DFT results

Task: estimate the HSE12s result for LaRuSi3 in I4mm (remark: without LO-TO splitting).
Answer: ω_max(Γ) 392 cm-1

Q: What does PBEsol give for ZnHgCdSe3 in Imm2, #44 (remark: without LO-TO splitting)?
A: The ω_max(Γ) is 202 cm-1.

Task: estimate the HSE06+D3(BJ) result for TiTe2 in P63mc, #186 (+3% (0001) biaxial strain) (remark: without LO-TO splitting).
Answer: ω_max(Γ) 298 cm-1

Q: What does PBEsol give for SrSiF6 in Fm-3m, #225 (at the lattice parameters of SrTiF6) (remark: without LO-TO splitting)?
A: The ω_max(Γ) is 641 cm-1.

Q: What does PBEsol give for PdCs2O2 in Cmc21, #36 (remark: without LO-TO splitting)?
A: The ω_max(Γ) is 503 cm-1.

Task: estimate the PBEsol result for NbSi in Pnma (remark: without LO-TO splitting).
Answer: ω_max(Γ) 444 cm-1

Task: estimate the PBEsol result for Pd2ScMg2 in C2/m, #12 (uniaxial [001] strain of -0.8%) (remark: without LO-TO splitting).
Answer: ω_max(Γ) 283 cm-1

Task: estimate the r²SCAN result for ZrBiCuS4 in Imma, #74 (0.5 GPa) (remark: without LO-TO splitting).
Answer: ω_max(Γ) 340 cm-1

Task: estimate the HSE06 result for NiBaBr6 in R-3m, #166 (remark: without LO-TO splitting).
Answer: ω_max(Γ) 284 cm-1

Q: What does r²SCAN give for In5As4Sb in R3m, #160 (remark: without LO-TO splitting)?
A: The ω_max(Γ) is 223 cm-1.

Q: What does MACE-MPA-0 (machine-learned potential) give for La4NiPt3Si4 in C2 (remark: without LO-TO splitting)?
A: The ω_max(Γ) is 292 cm-1.

Task: estimate the HSE06 result for Sr3Ga3Ge2SbO14 in P321 (remark: without LO-TO splitting).
Answer: ω_max(Γ) 846 cm-1

Q: What does r²SCAN give for V3Ba2O9 in P21, #4 (-1% (001) biaxial strain) (remark: without LO-TO splitting)?
A: The ω_max(Γ) is 950 cm-1.

Task: estimate the LDA result for SnCd3Te4 in I-42m, #121 (remark: without LO-TO splitting).
Answer: ω_max(Γ) 154 cm-1

Q: What does r2SCAN+D4 give for HgZn4S5 in I-4m2 (remark: without LO-TO splitting)?
A: The ω_max(Γ) is 333 cm-1.

Task: estimate the r²SCAN result for MgMoTeO6 in P312 (on the lattice of MgMnTeO6) (remark: without LO-TO splitting).
Answer: ω_max(Γ) 768 cm-1